First-principles data

When gaseous MnBr(CO)2 (name: bromodicarbonylmanganese) is calculated with ωB97M-V//ωB97X-D3(BJ) (remark: not checked against measurements; a ground state's spin is unsure; spin-contaminated), the AEA is 1.62 eV and the anion vertical detachment energy is 2.16 eV.